Compound & Space group & Functional & Remark & Formation energy [eV per atom] \\
\hline
Po3 S5 Se1 & P1 & rVV10 & - & -0.1 \\
As1 In4 N1 P2 & Cm & MACE-MPA-0 (machine-learned potential) & - & -0.1 \\
Pt1 Sr1 Zn2 & R-3m & PET-OMat-S (machine-learned potential) & - & -0.6 \\
Ag1 Cs1 Se2 Zn1 & Cmme & LAK & doubtful: it includes the strain energy of another functional's geometry & -0.9 \\
Ru1 Ti2 Zr2 & R-3m & r2SCAN meta-GGA & - & -0.3 \\
Ge3 Y1 & Pm-3m & r2SCAN meta-GGA & - & -0.3 \\
Co3 Cr1 & Pm-3m & OFR2 & - & 0.1 \\
FrRbSe2S2 & C2/m & SG4 & - & -0.5 \\
Al1 Zn2 & Cmmm & PET-OMAD-S (machine-learned potential) & - & 0.0 \\
V4I3Br5 & Cm & r2SCAN+rVV10 & not the ground state & -1.3 \\
Mo3 S2 Se2 Te2 & P3m1 & vdW-DF-cx & doubtful: it includes the strain energy of another functional's geometry & -0.4 \\
In3AlP2Sb2 & P3m1 & DFT-LDA & doubtful: it includes the strain energy of another functional's geometry & -0.1 \\